DFT results

TlBa2NbO6 (#87) was studied in r2SCAN shifted to the HSE06 gap, where its long-wavelength refractive index equals 2.16, its high-frequency dielectric constant equals 4.68, its optical constant n at 589 nm equals 2.23, its birefringence in the long-wavelength limit equals 0.009, its birefringence value (Δn) at λ = 589 nm equals 0.009 and its V-number equals 24.
Within r2SCAN shifted to the HSE06 gap, AuCrGeSe3 (#63) is found to have a long-wavelength refractive index of 3.96, a high-frequency dielectric constant of 15.7, an optical constant n at 589 nm of 4.81, a birefringence in the long-wavelength limit of 0.499, a birefringence value (Δn) at λ = 589 nm of 0.493 and a lowest photon energy with direct absorption coefficient α_dir ≥ 1 μm⁻¹ of 1.17 eV.